Calculated properties

LaCoSiN (space group P4/nmm) | r2SCAN meta-GGA | imaginary part of the interband dielectric function averaged over 800–2500 nm: 13.0 | mean absorption cross section per unit volume of a small sphere in water at wavelengths from 700 to 1350 nm: 10.5 μm² per μm³ | mean absorption cross section per unit volume of a small sphere in water at wavelengths from 400 to 700 nm: 19.7 μm² per μm³
Bi2In2Te5 (space group P-3m1) | r2SCAN meta-GGA | imaginary part of the interband dielectric function averaged over 800–2500 nm: 28.2 | mean absorption cross section per unit volume of a small sphere in water at wavelengths from 700 to 1350 nm: 3.4 μm² per μm³ | mean absorption cross section per unit volume of a small sphere in water at wavelengths from 400 to 700 nm: 10.6 μm² per μm³
PrPd2Au4 (space group I4/mmm) | r2SCAN meta-GGA | imaginary part of the interband dielectric function averaged over 800–2500 nm: 41.1 | mean absorption cross section per unit volume of a small sphere in water at wavelengths from 700 to 1350 nm: 4.3 μm² per μm³ | mean absorption cross section per unit volume of a small sphere in water at wavelengths from 400 to 700 nm: 20.0 μm² per μm³
GaTi3N2 (space group P63/mmc) | r2SCAN meta-GGA | imaginary part of the interband dielectric function averaged over 800–2500 nm: 46.1 | mean absorption cross section per unit volume of a small sphere in water at wavelengths from 700 to 1350 nm: 3.4 μm² per μm³ | mean absorption cross section per unit volume of a small sphere in water at wavelengths from 400 to 700 nm: 18.2 μm² per μm³
ZrFe4Al (space group F-43m) | r2SCAN meta-GGA | imaginary part of the interband dielectric function averaged over 800–2500 nm: 50.5 | mean absorption cross section per unit volume of a small sphere in water at wavelengths from 700 to 1350 nm: 4.5 μm² per μm³ | mean absorption cross section per unit volume of a small sphere in water at wavelengths from 400 to 700 nm: 13.9 μm² per μm³
Ba3Nb16O23 (space group Cmmm) | r2SCAN meta-GGA | imaginary part of the interband dielectric function averaged over 800–2500 nm: 14.8 | mean absorption cross section per unit volume of a small sphere in water at wavelengths from 700 to 1350 nm: 6.5 μm² per μm³ | mean absorption cross section per unit volume of a small sphere in water at wavelengths from 400 to 700 nm: 18.1 μm² per μm³
Hf3Ni2Si3 (space group Cmcm) | r2SCAN meta-GGA | imaginary part of the interband dielectric function averaged over 800–2500 nm: 27.3 | mean absorption cross section per unit volume of a small sphere in water at wavelengths from 700 to 1350 nm: 5.4 μm² per μm³ | mean absorption cross section per unit volume of a small sphere in water at wavelengths from 400 to 700 nm: 13.5 μm² per μm³
Ru3IrO8 (space group Immm) | r2SCAN meta-GGA | imaginary part of the interband dielectric function averaged over 800–2500 nm: 22.6 | mean absorption cross section per unit volume of a small sphere in water at wavelengths from 700 to 1350 nm: 9.1 μm² per μm³ | mean absorption cross section per unit volume of a small sphere in water at wavelengths from 400 to 700 nm: 20.3 μm² per μm³
Pd4Se (space group P-421c) | r2SCAN meta-GGA | imaginary part of the interband dielectric function averaged over 800–2500 nm: 42.9 | mean absorption cross section per unit volume of a small sphere in water at wavelengths from 700 to 1350 nm: 5.5 μm² per μm³ | mean absorption cross section per unit volume of a small sphere in water at wavelengths from 400 to 700 nm: 17.1 μm² per μm³
LiMgIn (space group P63/mmc) | r2SCAN meta-GGA | imaginary part of the interband dielectric function averaged over 800–2500 nm: 50.1 | mean absorption cross section per unit volume of a small sphere in water at wavelengths from 700 to 1350 nm: 2.36 μm² per μm³ | mean absorption cross section per unit volume of a small sphere in water at wavelengths from 400 to 700 nm: 13.8 μm² per μm³
Hf2Se (space group P63/mmc) | r2SCAN+rVV10 | imaginary part of the interband dielectric function averaged over 800–2500 nm: 10.8 | mean absorption cross section per unit volume of a small sphere in water at wavelengths from 700 to 1350 nm: 3.5 μm² per μm³ | mean absorption cross section per unit volume of a small sphere in water at wavelengths from 400 to 700 nm: 11.1 μm² per μm³
Fe13Ge2 (space group P-1) | r2SCAN meta-GGA | imaginary part of the interband dielectric function averaged over 800–2500 nm: 41.0 | mean absorption cross section per unit volume of a small sphere in water at wavelengths from 700 to 1350 nm: 5.3 μm² per μm³ | mean absorption cross section per unit volume of a small sphere in water at wavelengths from 400 to 700 nm: 15.9 μm² per μm³
Li3Cd8 (space group R-3m) | r2SCAN+rVV10 | imaginary part of the interband dielectric function averaged over 800–2500 nm: 27.7 | mean absorption cross section per unit volume of a small sphere in water at wavelengths from 700 to 1350 nm: 4.1 μm² per μm³ | mean absorption cross section per unit volume of a small sphere in water at wavelengths from 400 to 700 nm: 10.1 μm² per μm³
LiCaPd (space group Pnma) | r2SCAN meta-GGA | imaginary part of the interband dielectric function averaged over 800–2500 nm: 28.7 | mean absorption cross section per unit volume of a small sphere in water at wavelengths from 700 to 1350 nm: 7.8 μm² per μm³ | mean absorption cross section per unit volume of a small sphere in water at wavelengths from 400 to 700 nm: 31.4 μm² per μm³
La4Ge2Bi (space group I-42d) | r2SCAN meta-GGA | imaginary part of the interband dielectric function averaged over 800–2500 nm: 17.6 | mean absorption cross section per unit volume of a small sphere in water at wavelengths from 700 to 1350 nm: 5.3 μm² per μm³ | mean absorption cross section per unit volume of a small sphere in water at wavelengths from 400 to 700 nm: 13.3 μm² per μm³
Zr6MnBi2 (space group P-62m) | r2SCAN meta-GGA | imaginary part of the interband dielectric function averaged over 800–2500 nm: 36.3 | mean absorption cross section per unit volume of a small sphere in water at wavelengths from 700 to 1350 nm: 4.6 μm² per μm³ | mean absorption cross section per unit volume of a small sphere in water at wavelengths from 400 to 700 nm: 14.1 μm² per μm³